Calculated properties

DD-PBE0 on HSE06 geometries run on rutile SnO2 (P42/mnm), F on O's site next to Ga on Sn's site, charge +1, spin 1/2, about Cs symmetry, nucleus: Sn with 6 O at 2.01 to 2.20 Å, 2.2 Å from the atom with the most spin finished: net spin on the atom (in its Voronoi cell) = -0.006 electrons
optB88-vdW//rev-vdW-DF2 run on *AlF3 → *AlF2 + *F on NiAl(100) (Al-terminated) (remark: this method puts whole depositions too far uphill) finished: reaction energy (each species adsorbed separately) = 0.13 eV